{"compound": "Yb3Si5 on a GaN (0001) substrate", "method": "r²SCAN", "γ_int [J/m2]": 1.19}
{"compound": "ZrSi2 on CdS(10-10)", "method": "r²SCAN", "γ_int [J/m2]": 0.36}
{"compound": "Ni on O-terminated diamond(001)", "method": "r²SCAN", "γ_int [J/m2]": -1.20}
{"compound": "NiSi on an AlN (0001) substrate", "method": "r²SCAN", "γ_int [J/m2]": 2.19}
{"compound": "Pt3Te4 on a GaN (0001) substrate", "method": "r²SCAN", "γ_int [J/m2]": 1.46}
{"compound": "AuCu on a Ge (110) substrate", "method": "r²SCAN", "γ_int [J/m2]": 0.74}
{"compound": "Tb on InAlP2(001)", "method": "r²SCAN", "γ_int [J/m2]": -3.13}
{"compound": "Er3Si5 on a Si (110) substrate, with interfacial B", "method": "r²SCAN", "γ_int [J/m2]": 0.56}
{"compound": "RuO2 on SiGe(110)", "method": "r²SCAN", "γ_int [J/m2]": -4.03}
{"compound": "Mo on an InP (110) substrate", "method": "r²SCAN", "γ_int [J/m2]": 1.17}
{"compound": "Y3Ge5 on a ZnO (000-1) substrate", "method": "r²SCAN", "γ_int [J/m2]": -3.83}
{"compound": "ScZn12 on a Si (111) substrate", "method": "r²SCAN", "γ_int [J/m2]": 0.78}